tetragonal BaLa2MgO5 (space group I4/mcm) (compare: mixture) was studied in RPBE, where its electronic band gap from the Hammer–Hansen–Nørskov (RPBE) functional equals 3.61 eV.